{"formula": "cubic CsPbBr3", "sg": "Pm-3m", "case": "+1.5% biaxial strain in the (001) plane", "xc": "AM05", "calculated direct band gap [eV]": 1.700}
{"formula": "cubic SnBaO3", "case": "-1.5% uniaxial strain along [110]", "xc": "PBE+rVV10L", "strain energy [meV/atom]": 2.533, "uniaxial stress (tension positive) [GPa]": -3.577}